Calculated properties

| Compound | Symmetry | System | Method | D(E) averaged from about 0.4 eV below to about 0.4 eV above EF [states/eV per atom] |
|---|---|---|---|---|
| HfN3Zr2 | P-3m1, no. 164 | O_N (next to 6 Zr), O doping level: 16.7% | GGA-PBE | 0.339 |
| O2Ru | P42/mnm, no. 136 | neutral N_i, 24 atoms per supercell | GGA-PBE | 0.539 |